DFT results

r2SCAN+rVV10 run on 4H-tin disulfide, freestanding sheet, 2 ML finished: conduction band minimum below the vacuum level = 5.28 eV; vs expt.: SnS2 (P-3m1): electron affinity 4.16 eV (single crystal, 300 K, slight surface contamination, possible band bending, XPS and IPES)
vdW-DF-cx run on Hf3S5Se in No. 8, freestanding sheet, 2 ML (remark: doubtful) finished: conduction band minimum below the vacuum level = 5.24 eV